formula; space group; system; functional; remark; result
Pd-Al compound PdAl2; Pnma; lithium-for-palladium substitution (Li(Pd)), 1 in every 8 substituted; TM; -; mean density of states in a window of roughly ±0.4 eV centred on E_F 0.254 states/eV per atom
CoPt9Sn2; P4/mmm; neutral Pt-on-Sn antisite, 24-atom cell; BEEF-vdW; not the ground state; "mean density of states in a window of roughly ±0.4 eV centred on E_F 0.982 states/eV per atom; spin polarization around the Fermi energy -16.19 %; largest local magnetic moment (spin contribution) 2.150 Bohr magnetons"
molybdenum niobium vanadium selenide Mo2NbVSe8; Pmm2; -; HSE06+D3(BJ); -; "mean density of states in a window of roughly ±0.4 eV centred on E_F 0.197 states/eV per atom; spin polarization around the Fermi energy -26.12 %; largest local magnetic moment (spin contribution) 1.137 Bohr magnetons; mixing enthalpy with respect to Pmma MoVSe4 and Pmma MoNbSe4 -11.21 meV per atom"
Y-Ni-Au-In compound Y3Ni2AuIn3; P31m; neutral nickel-site vacancy (V(Ni)), cell size N_atoms = 27; r2SCAN+rVV10; -; mean density of states in a window of roughly ±0.4 eV centred on E_F 0.570 states/eV per atom